First-principles data

Task: estimate the HSE06 on r2SCAN geometries result for an O atom (bonded to 1 In and 2 Ga; 2.52 Å from the defect) at an O vacancy holding two H (charge +2; as one H on metal and a hydroxyl; the missing O was bonded to 1 In and 2 Ga; nearest metals Ga at 2.0 Å, Ga at 2.1 Å, In at 2.4 Å, In at 3.0 Å and Ga at 3.7 Å) in a-InGaO (In:Ga = 2:1) (remark: such values missed their lab check; a learned potential made the glass).
Answer: ¹⁷O QCC (C_Q) 5.32 MHz

Task: estimate the r2SCAN with semicore states result for an O atom (bonded to 1 Ga and 3 Zn at 1.95 to 2.09 Å) in a-InGaZnO (In:Ga:Zn = 2:1:3) (quenched sample no. 7, free of defects) (remark: such values missed their lab check; a learned potential made the glass).
Answer: ¹⁷O QCC (C_Q) 3.28 MHz

Q: What does r²SCAN give for an O atom (bonded to 1 Ga and 3 Zn; 3.13 Å from the defect) at an O vacancy holding one H (charge +1; as H on metal; the missing O was bonded to 1 Ga and 3 Zn; nearest metals Zn at 1.9 Å, Zn at 1.9 Å, Ga at 2.0 Å, Zn at 2.4 Å and Zn at 3.7 Å) in amorphous Ga-Zn oxide (Ga:Zn = 1:1) (remark: such values missed their lab check; a learned potential made the glass)?
A: The ¹⁷O QCC (C_Q) is 1.36 MHz and the ηQ is 0.67.

Q: What does r²SCAN give for an O atom (bonded to 3 In and 1 Zn; 2.96 Å from the defect) at an O vacancy with one H 4.6 Å away (charge +1; as H on metal; the missing O was bonded to 1 In and 3 Zn; the metals nearest to the vacant site are Zn at 1.9 Å, Zn at 2.3 Å, In at 2.6 Å, Zn at 2.9 Å and Ga at 3.2 Å) in amorphous InGaZnO4 (cooled at 270 K/ps) (remark: such values missed their lab check; a learned potential made the glass; includes a lasting rearrangement of the glass)?
A: The ¹⁷O QCC (C_Q) is -2.05 MHz and the ηQ is 0.64.

Task: estimate the LAK on r2SCAN geometries result for an O atom (bonded to 3 Ga at 1.85 to 1.86 Å) in amorphous-phase Ga₂O₃ (quenched sample no. 7, free of defects) (remark: such values missed their lab check; a learned potential made the glass).
Answer: ¹⁷O QCC (C_Q) 3.39 MHz

Q: What does r²SCAN give for an O atom (of a hydroxyl; neighbours In at 2.20 Å (which has 5 O), In at 2.32 Å (6 O), In at 2.41 Å (6 O); H at 1.027 Å; 1.03 Å from the defect) at an O vacancy holding two H (charge +2; as one H on metal and a hydroxyl; the missing O was bonded to 2 In and 2 Zn; nearest metals Zn at 2.2 Å, In at 2.2 Å, Zn at 2.3 Å, In at 2.6 Å and In at 2.9 Å) in a-InZnO (In:Zn = 2:1) (remark: such values missed their lab check; a learned potential made the glass; includes a lasting rearrangement of the glass; the sign means little, as η is near 1)?
A: The ¹⁷O QCC (C_Q) is 3.18 MHz and the ηQ is 0.74.

Q: What does LAK on r2SCAN geometries give for an O atom (bonded to 1 In and 2 Ga; 2.68 Å from the defect) at an O vacancy (charge +2; the missing O was bonded to 1 In and 2 Ga; nearest metals In at 2.0 Å, Ga at 2.3 Å, Ga at 2.5 Å, Ga at 3.5 Å and Ga at 3.7 Å) in amorphous In-Ga-Zn oxide (In:Ga:Zn = 2:3:1) (remark: such values missed their lab check; a learned potential made the glass; includes a lasting rearrangement of the glass)?
A: The ¹⁷O QCC (C_Q) is 3.26 MHz.

Task: estimate the LAK on r2SCAN geometries result for an O atom (bonded to 3 Ga; 3.50 Å from the defect) at an O vacancy (charge 0; the missing O was bonded to 2 Ga and 2 Zn; nearest metals Zn at 2.1 Å, Ga at 2.2 Å, Ga at 2.2 Å, Zn at 2.3 Å and Ga at 3.5 Å) in a-GaZnO (Ga:Zn = 2:1) (remark: such values missed their lab check; a learned potential made the glass).
Answer: ¹⁷O QCC (C_Q) 6.08 MHz

Q: What does LAK on r2SCAN geometries give for an O atom (bonded to 4 In; 3.29 Å from the defect) at interstitial H (charge -1; as a hydroxyl; nearest metals In at 2.5 Å, In at 2.5 Å, In at 2.6 Å, In at 2.9 Å and In at 2.9 Å) in amorphous In-Zn oxide (In:Zn = 5:1) (remark: such values missed their lab check; a learned potential made the glass; the structure isn't a minimum in HSE06; it may ionize in a larger cell; metals trap two of the electrons, and in HSE06 such forms are almost never as stable as charge +1; includes a lasting rearrangement of the glass)?
A: The ¹⁷O QCC (C_Q) is 1.24 MHz.

Task: estimate the HSE06 on r2SCAN geometries result for an O atom (bonded to 4 Zn; 3.81 Å from the defect) at an O vacancy (charge +2; the missing O was bonded to 1 Ga and 2 Zn; nearest metals Zn at 1.8 Å, Zn at 1.8 Å, Ga at 2.9 Å, Zn at 3.1 Å and Zn at 3.5 Å) in a-GaZnO (Ga:Zn = 1:5) (remark: such values missed their lab check; a learned potential made the glass).
Answer: ¹⁷O QCC (C_Q) 2.86 MHz

Q: What does r2SCAN with semicore states give for an O atom (bonded to 3 Ga at 1.83 to 2.00 Å) in a-InGaO (In:Ga = 1:1) (quenched sample no. 5, free of defects) (remark: such values missed their lab check; a learned potential made the glass)?
A: The ¹⁷O QCC (C_Q) is 5.24 MHz.

Task: estimate the r²SCAN result for an O atom (bonded to 3 Ga; 3.72 Å from the defect) at interstitial H (charge -1; as H on metal; nearest metals Ga at 1.6 Å, Ga at 1.7 Å, Ga at 2.7 Å, Ga at 3.1 Å and Ga at 3.1 Å) in a-InGaO (In:Ga = 1:5) (remark: such values missed their lab check; a learned potential made the glass; usually not the lowest form at this charge).
Answer: ¹⁷O QCC (C_Q) 6.14 MHz and ηQ 0.06

Task: estimate the HSE06 on r2SCAN geometries result for an O atom (bonded to 3 In and 1 Ga; to 2 In and 1 Ga without the defect; 2.84 Å from the defect) at an O vacancy with one H 3.6 Å away (charge -1; as H on metal; the missing O was bonded to 1 In and 2 Ga; the metals nearest to the vacant site are In at 1.5 Å, Ga at 1.7 Å, In at 2.5 Å, Ga at 3.0 Å and Ga at 3.3 Å) in a-InGaO (In:Ga = 1:2) (remark: such values missed their lab check; a learned potential made the glass; metals trap two of the electrons, and in HSE06 such forms are almost never as stable as charge +1).
Answer: ¹⁷O QCC (C_Q) -1.68 MHz

Task: estimate the r²SCAN result for an O atom (bonded to 1 Ga and 3 Zn; 3.50 Å from the defect) at interstitial H (charge +1; as a hydroxyl; nearest metals Zn at 2.5 Å, Zn at 2.5 Å, Zn at 2.6 Å, Ga at 3.1 Å and In at 3.6 Å) in a-InGaZnO (In:Ga:Zn = 1:3:6) (remark: such values missed their lab check; a learned potential made the glass; includes a lasting rearrangement of the glass).
Answer: ¹⁷O QCC (C_Q) 2.29 MHz and ηQ 0.74

Task: estimate the LAK on r2SCAN geometries result for an O atom (bonded to 1 In and 2 Ga; 3.57 Å from the defect) at an O vacancy (charge +2; the missing O was bonded to 1 In, 1 Ga and 1 Zn; nearest metals Zn at 2.4 Å, Ga at 2.8 Å, In at 2.9 Å, Ga at 3.1 Å and Ga at 3.2 Å) in a-InGaZnO (In:Ga:Zn = 1:2:1) (remark: such values missed their lab check; a learned potential made the glass).
Answer: ¹⁷O QCC (C_Q) 4.09 MHz

Q: What does HSE06 on r2SCAN geometries give for an O atom (bonded to 1 In and 2 Ga; 3.81 Å from the defect) at interstitial H (charge +1; as a hydroxyl; nearest metals Ga at 2.5 Å, Ga at 2.5 Å, Zn at 2.6 Å, In at 2.7 Å and In at 2.7 Å) in a-InGaZnO (In:Ga:Zn = 2:1:2) (remark: such values missed their lab check; a learned potential made the glass; includes a lasting rearrangement of the glass)?
A: The ¹⁷O QCC (C_Q) is 4.82 MHz.